According to r²SCAN, CrS2 (Fd-3m) has a computed bandgap energy of 0.0 eV. At the r²SCAN level, CaPtIn (P-62m) shows a Pt 5d orbital occupancy per atom of 9.3, a Pt 5d-band center vs. E_F (occupied states) of -3.14 eV, an In 5s orbital occupancy per atom of 1.4, an In 5s-band center vs. E_F (occupied states) of -5.65 eV, an In 5p orbital occupancy per atom of 2.4 and an In 5p-band center vs. E_F (occupied states) of -2.86 eV. According to r²SCAN+rVV10, FrRb₂At₃ (#164) has an electric field gradient V_zz at Fr of -6.15 ×10²¹ V/m², a η of the EFG at Fr of 0.00, an electric field gradient V_zz at Rb of 0.46 ×10²¹ V/m², a η of the EFG at Rb of 0.00, a Rb quadrupolar coupling constant C_Q (absolute value) of 1.47 MHz and a highest nuclear quadrupole resonance frequency of rubidium of 0.737 MHz. According to HSE, Sr(SeH)Br (#12) has a computed bandgap energy of 4.3 eV. At the r²SCAN level, Sc4AgGaAl2 (R-3m) shows an interband imaginary permittivity ε″ at 3 eV of 14 and an interband imaginary permittivity ε″ at 5 eV of 7.3. According to r²SCAN, BaRhSn3 (I4mm) has a mean Bader charge on barium atoms of 1.23 e, a mean Bader charge on rhodium atoms of -0.98 e and a mean Bader charge on tin atoms of -0.08 e. According to r²SCAN, Li₆OsN₄ (#137) has a ratio of bulk modulus to shear modulus of 1.33, a longitudinal sound velocity of 6.28 km s⁻¹, a speed of sound (transverse waves) of 3.85 km s⁻¹, an average speed of sound of 4.25 km s⁻¹, a Debye temperature θ_D of 593 K and a κ_L,min of 1.7 W/m-K. At the r²SCAN+rVV10 level, SrSnGeBr₆ (#102) shows a Br 4p orbital occupancy per atom of 5.5 and a VBM-referenced center of mass of the occupied Br 4p partial DOS of -2.60 eV. According to r²SCAN, La₂Pd₂Si (#71) has a R at λ = 450 nm of 45 %, a R at λ = 550 nm of 52 %, a R at λ = 633 nm of 50 % and a R at λ = 650 nm of 50 %. According to r²SCAN, YAu₈In₂ (#12) has a R at λ = 450 nm of 65 %, a R at λ = 550 nm of 73 %, a R at λ = 633 nm of 76 % and a R at λ = 650 nm of 76 %. According to r²SCAN, AgP₂ (#14) has an average electron effective mass of 0.46 m₀. According to r²SCAN, YPd₂Zn (#194) has an ω_p of 4.72 eV, a Fermi-surface rms average of v_F of 6.01 ×10⁵ m/s, a resistivity–mean free path product (ρλ) of 13.8 ×10⁻¹⁶ Ω m², a minimum plasma energy ħω_p of 3.98 eV, a maximum Drude plasma frequency of 5.05 eV and a resistivity × MFP along the best axis of 12.4 ×10⁻¹⁶ Ω m².